Cr4Co7Ga3 in R-3m, (11-23) surface by DFT (r2SCAN) → surface energy 2.5 J/m²
vanadium monoxide in #59 by DFT (r2SCAN) → net moment 0.0 μB per atom
ZrGe7 in #51 by DFT (r2SCAN) → density 5.88 g/cm³, energy above competing phases 45 meV/atom, cohesive energy 4.29 eV/atom, states at Fermi level 0.17 per eV per atom
MnFeGa2Rh4O12 in #1 by r²SCAN+U → energy of formation -1.5 eV per atom
Pb3S in #143 by r²SCAN+rVV10 → net moment 0.0 μB per atom
potassium oxide in #70 by DFT (r2SCAN) → density 2.43 g/cm³, energy above competing phases 181 meV/atom, cohesive energy 2.50 eV/atom [experiment: K2O (antifluorite, Fm-3m): cohesive energy = 189.2 kcal/mol, or 2.735 eV per atom; K2O (cubic, Fm-3m): density = 2.35 g/cm³ (298 K)]
MgFeAs in #129, double counting: fixed, bands: pbesol, kelvin: 600 by PBEsol+DMFT at 600 K with a fixed double counting, paramagnetic → paramagnet's gap by DMFT 0.0 eV, mass enhancement by DMFT 1.46, electronic heat capacity coefficient γ by DMFT, per formula unit 9.3 mJ/(mol K²), paramagnet's largest lasting local moment along one axis by DMFT 0.42 μB, largest instantaneous local moment along one axis by DMFT 1.74 μB
TiP-type HfAs by DFT (r2SCAN) → density 10.65 g/cm³, energy above competing phases -192 meV/atom, cohesive energy 5.77 eV/atom, states at Fermi level 0.29 per eV per atom
Na3FeSc2Ir2O9 in #187 by DFT (r2SCAN) → lead of parallel spins over the best other order -328 meV per magnetic atom
BaNb2Ni in #38 by DFT (r2SCAN) → largest atomic moment 0.31 μB, magnetisation 0.01 T, size of the spin polarisation at Fermi level 0.00 %, lead of parallel spins over the best other order 14 meV per magnetic atom
AlSbSiO6 in #102 by DFT (r2SCAN) → volume 9 Å³ per atom
BaTeO2(SO4) in #4 by DFT (r2SCAN) → energy of formation -1.9 eV per atom
Ba3Sb2P4 in #2 by DFT (r2SCAN) → net moment 0.0 μB per atom
SiS3 in #2 by r²SCAN+rVV10 → density 2.04 g/cm³, energy above competing phases 12 meV/atom, cohesive energy 4.06 eV/atom
Ca4SnBi4 in #227 by DFT (r2SCAN) → volume 35 Å³ per atom
Ni2Pd6Te in #65 by DFT (r2SCAN) (remark: the magnetic order is undecided) → largest atomic moment 1.12 μB, magnetisation 0.22 T, size of the spin polarisation at Fermi level 35 %
Hf5MnSb2 in #140 by DFT (r2SCAN) → shear modulus 62 GPa, Young's modulus 158 GPa
MgCo2Ga in #225 by DFT (r2SCAN) → volume 13 Å³ per atom
AgZn2InSe4 in #82, light: sun, lifetime: 1, gap: HSE06, bands: semilocal by AMSET (on r²SCAN's bands) → mobility of electrons in the cell 694.2 cm²/(V s), mobility of holes in the cell 41.6 cm²/(V s)
Ag2ZrS3 in #36, NM calculation by r²SCAN+rVV10 → volume 21 Å³ per atom
La3CuO5 in #156 by DFT (r2SCAN) (remark: the magnetic order is undecided) → net moment 0.0 μB per atom
BaMgSbF in #129, (101)-oriented surface by DFT (r2SCAN) → surface energy 0.6 J/m²
alpha-MoSi2 in I4/mmm, (110) surface by DFT-PBEsol → work function 4.2 eV [experiment: MoSi2 (I4/mmm): work function = 4.73 eV]
trititanium pentoxide in #2 by r²SCAN+U → density 4.24 g/cm³, energy above competing phases -16 meV/atom [experiment: Ti3O5 (monoclinic, C2/m): density = 4.24 g/cm³ (X-ray density)]
arsenic pentafluoride in #87, (231)-oriented surface by r²SCAN+rVV10 (remark: perhaps lowered by a distortion) → surface energy 0.3 J/m²
YCrRu in Imma by DFT (r2SCAN) → net moment 0.1 μB per atom
dicobalt boride in #140, (112)-oriented surface by DFT (r2SCAN) → work function 4.5 eV
YCrNbO6 in #33 by r²SCAN+U (remark: the magnetic order is undecided) → largest atomic moment 1.63 μB, magnetisation 0.23 T, lead of parallel spins over the best other order 0.0 meV per magnetic atom
TlRhO3 in Fd-3m, double counting: following, bands: r2scan, kelvin: 600 by r²SCAN+DMFT at 600 K with no U on the anions, paramagnetic → paramagnet's gap by DMFT 0.0 eV, paramagnet's largest lasting local moment along one axis by DMFT 0.00 μB, largest instantaneous local moment along one axis by DMFT 1.28 μB
Nb11O13 in #123 by DFT (r2SCAN) → volume 12 Å³ per atom
zinc thioaluminate in #155 by DFT (r2SCAN) → net moment 0.0 μB per atom
Ta3W in #123 by DFT (r2SCAN) → shear modulus 64 GPa, Young's modulus 176 GPa